First-principles data

WNiSi4 [R-3m], at 2.5 GPa | DFT (PBEsol) | cell volume per atom: 14.2 Å³ per atom